* Hf2CoB2 (space group Cmmm): r2SCAN Fermi-level density of states g(E_F) in the presence of SOC 0.36 per eV per atom, E_coh (SOC) 6.56 eV per atom
* Zn3Au4Cu (space group I4/mmm): r2SCAN Fermi-level density of states g(E_F) in the presence of SOC 0.27 per eV per atom